First-principles data

MgGa2 (space group No. 166)
functional: DFT-LDA
remark: without LO-TO splitting
highest phonon wavenumber at q = 0 (without LO–TO splitting): 281 cm^-1

HfZrIn (space group P4/nmm), -3.6% biaxial strain in the (110) plane, other dimensions held
functional: PET-OMat-S (machine-learned potential)
remark: without LO-TO splitting
highest phonon wavenumber at q = 0 (without LO–TO splitting): 213 cm^-1

Ta2W2Ti (space group No. 12)
functional: r2SCAN meta-GGA
remark: without LO-TO splitting
highest phonon wavenumber at q = 0 (without LO–TO splitting): 221 cm^-1

Al6Sn5 (space group No. 167)
functional: MACE-MPA-0 (machine-learned potential)
remark: without LO-TO splitting
highest phonon wavenumber at q = 0 (without LO–TO splitting): 262 cm^-1

TaRh (space group P4/mmm), on the lattice of VRh
functional: r2SCAN meta-GGA
remark: without LO-TO splitting
highest phonon wavenumber at q = 0 (without LO–TO splitting): 279 cm^-1

Ca3AlO (space group No. 221), -1% uniaxial deformation along [110]
functional: HSE06 hybrid DFT
remark: doubtful: the k-mesh, or the interpolation on it, may be too coarse; without LO-TO splitting
highest phonon wavenumber at q = 0 (without LO–TO splitting): 289 cm^-1

GeSe2 (space group No. 152)
functional: WC
remark: without LO-TO splitting
highest phonon wavenumber at q = 0 (without LO–TO splitting): 273 cm^-1

CaO3 (space group No. 41), +1.5% biaxial strain parallel to (001), zero out-of-plane strain
functional: r2SCAN meta-GGA
remark: without LO-TO splitting
highest phonon wavenumber at q = 0 (without LO–TO splitting): 925 cm^-1